We ran harmonic transition-state theory on optB88-vdW//rev-vdW-DF2 on the reaction Al(CH3CH(CH2)CH3)(N(CH3)2)* → Al(CH3CH(CH2)CH3)* + N(CH3)2* on Al-terminated D023-ZrAl3(110) (remark: the same calculation in rev-vdW-DF2 missed its lab check on barriers) and found that its log10 of the rate constant of the forward reaction in s⁻¹ at 200 °C is 5.8, its log10 of the rate constant of the forward reaction in s⁻¹ at 300 °C is 7.2, its log10 of the rate constant of the forward reaction in s⁻¹ at 400 °C is 8.1 and its log10 of the reverse rate constant in s⁻¹ at 300 °C, per site at unit coverages is 7.0.